DFT results

fluorine interstitial at the Σ5 (310)[001] symmetric tilt GB in IrAl (CsCl structure type), solute coverage of one atom per 0.85 nm²; RPBE (remark: not checked against measurements); segregation energy from an interstitial site in bulk IrAl (negative if bound) (most stable site) -3.65 eV